First-principles data

According to r²SCAN+rVV10, against HSE06's band edges, Te on I's site in Li2AgI3 in Cmc21 has a defect's deepest level, from the nearer band edge of 1.54 eV, a defect's acceptor level, above the valence-band top of 1.54 eV, a defect's classical barrier to capture of 3.88 eV and a peak energy of the acceptor's emission of 1.92 eV.
According to DFT-r2SCAN, KCuZrTeSe$_2$ in P2$_1$/m has a density of 4.96 g/cm³, an energy above competing phases of -16 meV/atom and a cohesive energy of 4.18 eV/atom.
At the DFT-HSE06 level, sodium platinum vanadium chloride (Na$_{18}$PtV$_5$Cl$_{36}$) in P$\bar{1}$ shows a density of 2.13 g/cm³ and an energy above competing phases of 6 meV/atom.
At the DFT-HSE06 level, BeSi2CN2 in Cmc21 shows a net magnetic moment of 0.00 μB/atom.
At the r²SCAN, quasi-harmonic to first order level, DyPaO4 in I41/amd shows a mean linear thermal expansion at 300 K by r2SCAN of 9.1 10⁻⁶/K, a mean linear thermal expansion from 300 to 1000 K by r2SCAN of 10.3 10⁻⁶/K, a mean Grüneisen parameter at 300 K by r2SCAN of 2.24 and a thermal pressure coefficient at 300 K by r2SCAN of 5.75 MPa/K.
According to DFT-r2SCAN, a dilute Cu impurity in rock-salt TiC has a change of volume by one atom of Cu of 9.7 Å³.
According to DFT-r2SCAN, AgMoO3 in F-43m has a volume of 13.9 Å³/atom.
According to DFT-r2SCAN, a (331) slab of intermetallic LiMg$_2$Ni in Fm$\bar{3}$m (no spin) has a surface energy of 1.04 J/m2.
According to DFT-r2SCAN, CaMo2As2 in P-6m2 has a net magnetic moment of 0.00 μB/atom.
At the DFT-r2SCAN level, manganese titanium nitride (Mn$_3$TiN$_4$) in Pm$\bar{3}$m (remark: the magnetic order is undecided) shows a net magnetic moment of 0.43 μB/atom.
At the r²SCANh level, Cu$_{23}$ZnAs$_7$PoS$_{32}$ in Cm shows a calculated band gap of 0.83 eV.
According to DFT-r2SCAN, intermetallic Ni$_3$Ga$_3$Sn in P$\bar{3}$m1 has a volume of 14.9 Å³/atom.
According to r²SCAN+rVV10, Pb$_{21}$CoV$_6$O$_{28}$(PO$_4$)$_7$ in R3 has a density of 7.54 g/cm³, an energy above competing phases of 27 meV/atom and a cohesive energy of 5.12 eV/atom.
At the DFT-r2SCAN level, intermetallic Ni$_2$Sn$_5$ in P$\bar{3}$m1 shows a calculated band gap of 0.00 eV.
At the HSE06+D3 level, CsRbLiGaAs$_2$ in Pbcm shows a calculated band gap of 1.47 eV.
According to r²SCAN+rVV10, gallium selenide (GaSe) in C2/c has a formation energy of -0.44 eV/atom. When GaSe (phase not stated) is measured, the formation enthalpy is -0.8354 eV/atom.
At the r²SCAN+rVV10 level, Zr$_4$Ti$_2$TaMoSe$_{16}$ in C2/m shows a formation energy of -1.27 eV/atom.
At the G0W0@r²SCAN level, Tm$_4$Y$_3$P$_3$S$_6$ in P31m (against: TiO2) (remark: 4f levels left out) shows a calculated band gap by G0W0 of 1.44 eV.
According to DFT-r2SCAN, barium niobium oxide (BaNb$_7$O$_9$) in P4/mmm has a surface energy of the lowest termination of the easiest face of 0.87 J/m² and a work function of the lowest termination of the easiest face of 3.01 eV.
According to r²SCAN+rVV10, CsCuZnAl$_4$Ge$_4$S$_{12}$ in I$\bar{4}$ has a shear modulus of 21 GPa and a Young's modulus of 53 GPa.
At the DFT-HSE06 level, BiAs2P7 in P21/c shows a calculated least direct gap of 2.37 eV, a calculated band gap with spin-orbit coupling of 2.17 eV and a density of 3.29 g/cm³.
At the DFT-r2SCAN level, Sn5Sb2Te8 in I4/mmm shows a density of 6.30 g/cm³, an energy above competing phases of 40 meV/atom, a cohesive energy of 2.82 eV/atom and a states at Fermi level of 0.21 per eV per atom.
At the DFT-r2SCAN level, titanium platinum nitride (Ti$_3$Pt$_2$N$_2$) in R$\bar{3}$m shows a volume of 12.2 Å³/atom.
According to DFT-r2SCAN, titanium zinc gallium arsenide (TiZnGa$_{14}$As$_{16}$) in R3m has a density of 5.19 g/cm³, an energy above competing phases of 48 meV/atom and a cohesive energy of 3.30 eV/atom.